First-principles data

With DFT-r2SCAN, we obtain for scandium at the hafnium position paired with copper at an interstitial site in monoclinic HfO2 (P2_1/c) a metastable transition level ε(1-/0) measured from the VBM of 4.33 eV and a metastable transition level ε(2-/1-) measured from the VBM of 4.05 eV.